Computed values

WS3 (Imma) by PBEsol -> density of electronic states g(E) within roughly 0.4 eV on either side of the Fermi level 0.522 states/eV per atom
romarchite (SnO) by LDA -> density of electronic states g(E) within roughly 0.4 eV on either side of the Fermi level 0.040 states/eV per atom
InGa2PSb2 (P3m1), neutral Ga-on-Sb antisite (next to 3 Ga and 1 In), 24-atom cell by WC -> density of electronic states g(E) within roughly 0.4 eV on either side of the Fermi level 0.229 states/eV per atom
Rb2Zn3GeAs4 (C222) by PBE+D3(BJ) -> density of electronic states g(E) within roughly 0.4 eV on either side of the Fermi level 0.145 states/eV per atom
Ta2NbN3 (Cm), C(N) center (next to 1 Nb and 5 Ta), 11.1% C doping by PBEsol (remark: doubtful) -> density of electronic states g(E) within roughly 0.4 eV on either side of the Fermi level 0.229 states/eV per atom
TaRe2 (I4/mmm) by vdW-DF (remark: doubtful: the k-mesh, or the interpolation on it, may be too coarse) -> density of electronic states g(E) within roughly 0.4 eV on either side of the Fermi level 0.649 states/eV per atom
ordered ZrS1.5Te0.5 (P3m1), V(Zr)[0] center (3-fold site), 24-atom host supercell by optB88-vdW (remark: doubtful) -> density of electronic states g(E) within roughly 0.4 eV on either side of the Fermi level 0.242 states/eV per atom
Si2C (C2221) by r²SCAN -> density of electronic states g(E) within roughly 0.4 eV on either side of the Fermi level 0.045 states/eV per atom
Ti4GeSi7 (C2), Ga substituting for Si (site 1 of 5), 14.3% Ga by revPBE -> density of electronic states g(E) within roughly 0.4 eV on either side of the Fermi level 0.447 states/eV per atom
TaNiSi (F-43m), Ni(Ta)[0] center, 24-atom host supercell by PBEsol -> density of electronic states g(E) within roughly 0.4 eV on either side of the Fermi level 0.519 states/eV per atom
bcc Fe (Im-3m), neutral H interstitial, 32-atom cell by PBEsol -> density of electronic states g(E) within roughly 0.4 eV on either side of the Fermi level 0.892 states/eV per atom, degree of spin polarisation around EF 32.87 %, total spin moment ms of the cell 67.86 Bohr magnetons, highest spin moment of any atom 2.166 Bohr magnetons
Si4Ge3C (P3m1) by PBE -> density of electronic states g(E) within roughly 0.4 eV on either side of the Fermi level 0.122 states/eV per atom
PdZnAl4 (I222), neutral Pd vacancy, under -1.2% of biaxial strain in the (100) plane, 24-atom cell by AM05 -> density of electronic states g(E) within roughly 0.4 eV on either side of the Fermi level 0.356 states/eV per atom
ordered Hf0.5Ti0.5NbO4 (Pmmm) by PBE -> density of electronic states g(E) within roughly 0.4 eV on either side of the Fermi level 0.409 states/eV per atom
Ti3C2Ge MAX phase by r²SCAN -> density of electronic states g(E) within roughly 0.4 eV on either side of the Fermi level 0.305 states/eV per atom
NiFe (R-3m) by LDA -> density of electronic states g(E) within roughly 0.4 eV on either side of the Fermi level 1.280 states/eV per atom, degree of spin polarisation around EF -22.52 %, highest spin moment of any atom 2.212 Bohr magnetons; vs measured: Fe0.5Ni0.5 (alloy, Fm-3m): ordered moment = 2.54 μB (single crystal, for Fe, 300 K, disordered, neutron scattering)
BiTaS4 (P-6m2), Pb(Bi) center, 1 out of 4 by optB88-vdW -> density of electronic states g(E) within roughly 0.4 eV on either side of the Fermi level 0.633 states/eV per atom
alpha-WB (I41/amd), Ta substituting for W, 5% Ta by r²SCAN -> density of electronic states g(E) within roughly 0.4 eV on either side of the Fermi level 0.293 states/eV per atom
LiFeP (P4/nmm), neutral Fe-on-Li antisite, 24-atom cell by PBE -> density of electronic states g(E) within roughly 0.4 eV on either side of the Fermi level 0.612 states/eV per atom, degree of spin polarisation around EF -31.95 %, total spin moment ms of the cell 4.354 Bohr magnetons, highest spin moment of any atom 2.827 Bohr magnetons
ordered W0.5Mo0.5Te2 (P21/m), O(i)[0] center, 24-atom host supercell by rVV10 -> density of electronic states g(E) within roughly 0.4 eV on either side of the Fermi level 0.414 states/eV per atom
SrPd5 (P6/mmm), La(Sr) center, 16.7% La doping by r²SCAN -> density of electronic states g(E) within roughly 0.4 eV on either side of the Fermi level 0.788 states/eV per atom
IrSn2 (Fm-3m), Sb(Sn) center, 6.25% Sb doping by LDA (remark: doubtful: the k-mesh, or the interpolation on it, may be too coarse) -> density of electronic states g(E) within roughly 0.4 eV on either side of the Fermi level 0.410 states/eV per atom
ordered Mg0.75Cd0.25Cu2 (P-4m2) by r²SCAN -> density of electronic states g(E) within roughly 0.4 eV on either side of the Fermi level 0.369 states/eV per atom, energy of mixing ΔE_mix (reference states: MgCu2 and CdCu2, both in space group Fd-3m) -10.26 meV/atom
B2 LaZn, Cu(Zn) center, 1 out of 16 by vdW-DF2 -> density of electronic states g(E) within roughly 0.4 eV on either side of the Fermi level 0.956 states/eV per atom
TiCrC2 (R-3m), neutral Cr vacancy, 28-atom cell by revTPSS (remark: doubtful: the average over energy may be far from the value at the Fermi level itself, and can even change the other way) -> density of electronic states g(E) within roughly 0.4 eV on either side of the Fermi level 0.489 states/eV per atom
NbMoS4 (P-6m2), V(S)[0] center (next to 3 Nb), 24-atom host supercell by PBE+D3(BJ) -> density of electronic states g(E) within roughly 0.4 eV on either side of the Fermi level 0.279 states/eV per atom
YTh3 (Pm-3m) by r²SCAN -> density of electronic states g(E) within roughly 0.4 eV on either side of the Fermi level 1.513 states/eV per atom
TiPbS2Se2 (P3m1), Sb(Pb) center, 1 out of 4 by r2SCAN+rVV10 -> density of electronic states g(E) within roughly 0.4 eV on either side of the Fermi level 0.303 states/eV per atom
NbVN2 (P-6m2) by WC -> density of electronic states g(E) within roughly 0.4 eV on either side of the Fermi level 0.225 states/eV per atom
NbWSe4 (P-6m2), Sb substituting for W, 1 in 4 by PBE (remark: doubtful: the cells may differ in a second way, such as a distortion that only some of them made, so their differences needn't come from the stated change) -> density of electronic states g(E) within roughly 0.4 eV on either side of the Fermi level 0.496 states/eV per atom
Si2GeC (Cm) by r²SCAN -> density of electronic states g(E) within roughly 0.4 eV on either side of the Fermi level 0.111 states/eV per atom
Rb2IrF6 (P-3m1), F(i)[0] center, 27-atom host supercell by r²SCAN (remark: doubtful) -> density of electronic states g(E) within roughly 0.4 eV on either side of the Fermi level 0.142 states/eV per atom, degree of spin polarisation around EF -84.66 %